DFT results

| compound | symmetry | theory | remark | computed direct band gap [eV] |
|---|---|---|---|---|
| CdBeZn2S4 | P3m1 | HISS+SOC | - | 3.425 |
| Mg3Sr3As4P2 | P-62m | HISS | doubtful | 0.932 |